Simulation summary

ZnCdSn2O6 (space group R3) was studied in HSE06@PBE, where its calculated band gap equals 2.9 eV.

Ta2O5 (space group Cm, no. 8) was studied in DFT (PBEsol), where its energy of formation equals -2.8 eV/atom. In experiments on Ta2O5 (phase not stated), the formation enthalpy is -486 kcal/mol (298 K).

Within DFT (PBE), a neutral Te vacancy in trigonal Te (space group P3221) (27-atom cell, from the pure elements) (remark: doubtful: it includes the strain energy of another functional's geometry) is found to have a defect formation energy of 1.0 eV. Measurements on Te (P3121) find a vacancy formation energy of 0.8 eV (single crystal, approximate, from quenched-in acceptor concentration attributed to vacancies, quenching).

Within DFT-LDA, Pt3Ta (space group Pmmn, no. 59) is found to have a density of states within about 0.4 eV of the Fermi level of 0.548 states/eV per atom.

Within LAK, Hf substituting for Sc (site 2 of 2) in YSc2Al2N5 (space group R3m) (1 in 8) (remark: doubtful: it includes the strain energy of another functional's geometry) is found to have a substitution energy of -0.3 eV.

The (11-20) surface of AlAgCu2Li4 (space group R-3m, no. 166) (thickness t = 10.6 Å) was studied in DFT (PBEsol), where its surface energy equals 0.8 J/m2.

Within rigid-ion Morse (force field), TiZrSr2O6 (space group P4mm, no. 99) (remark: doubtful) is found to have a volume of 13 Å³/atom.

Mg6AsP3 (space group R-3m, no. 166) was studied in PW91, where its energy of formation equals -0.5 eV/atom.

The (11-20) surface of wurtzite ZnTe (thickness t = 6.4 Å) was studied in BLYP (remark: doubtful: it includes the strain energy of another functional's geometry), where its surface energy equals 0.1 J/m2. Measurements on ZnTe (F-43m) find a surface energy of 0.56 J/m² ((110) face, fracture energy, fracture experiments).

The (11-20) surface of Zn5S3Se2 (space group R3m, no. 160) (thickness t = 3.9 Å) was studied in DFT (PBEsol), where its calculated band gap equals 2.8 eV.

ZnAuHf4 (space group C2/m, no. 12) was studied in PET-OMat-S (machine-learned potential), where its volume equals 20 Å³/atom.

An As substitutional on Se (AsSe) in hexagonal ZnSe (+2% biaxial strain in the (0001) plane, 1/18 doping) was studied in PET-OMat-S (machine-learned potential), where its substitution energy equals 1.5 eV.

Within DFT (PBEsol), the (11-20) surface of O3-CrKS2 (thickness t = 3.6 Å) is found to have a largest spin moment on one atom of 2.662 μB.

Within MACE-MPA-0 (machine-learned potential), Zn4MgS5 (space group I-4, no. 82) is found to have an elastic constant C44 of 40.88 GPa, a Poisson's ratio (Hill average) of 0.322, a longitudinal speed of sound in a polycrystal of 5.400 km/s, a transverse speed of sound in a polycrystal of 2.767 km/s and an elastic Debye temperature of 335.8 K.

A (110) film of TaC (about 10 Å thick, with Zr for the outermost Ta) was studied in PW91, where its work function equals 3.0 eV.

Within BLYP, the (11-20) surface of AlYN2 (space group R-3m, no. 166) (thickness t = 9.6 Å) is found to have an ionization energy of 3.1 eV.

A neutral Al vacancy (site 2 of 2) in In2GaAl3As6 (space group C2/m) (36-atom cell) was studied in r2SCAN meta-GGA, where its density of states within about 0.4 eV of the Fermi level equals 0.211 states/eV per atom.

NiPdIr2Ge4 (space group Pm, no. 6) was studied in DFT-LDA, where its energy of formation equals -0.3 eV/atom.

AlSc2YN4 (space group P1, no. 1) was studied in MACE-MPA-0 (machine-learned potential), where its shear modulus (Hill average) equals 112.3 GPa, its Young's modulus (Hill average) equals 268.6 GPa, its highest zone-centre vibration of the computed cell equals 648.0 cm⁻¹, its energy of mixing from YSc3N4 and YAl3N4 in the C2/m structure equals 58.79 meV/atom, its Poisson's ratio (Hill average) equals 0.196 and its longitudinal speed of sound in a polycrystal equals 8.096 km/s.

WVS4 (space group P-6m2) was studied in PBE+D3(BJ), where its lattice constant a equals 3.149 Å and its lattice constant c equals 11.85 Å.

Within MEAM (force field), the (10-10) surface of L11 PtCu (space group R-3m) (5.5 Å film) is found to have a surface energy of 1.7 J/m2.

A neutral vacancy on the Al sublattice (VAl) in AlLiO2 (space group P41212, no. 92) (pure-element reservoirs, 32-atom supercell) was studied in MACE-MPA-0 (machine-learned potential), where its defect formation energy equals 13.0 eV.

The (11-20) surface of InAgAu3 (space group P3m1, no. 156) (thickness t = 4.6 Å) was studied in DFT-LDA (remark: doubtful: it includes the strain energy of another functional's geometry), where its surface energy equals 1.2 J/m2.

A neutral C vacancy in Zr2CSe (space group R-3m) (28-atom cell, from the pure elements) was studied in PET-OMat-S (machine-learned potential), where its defect formation energy equals 2.8 eV.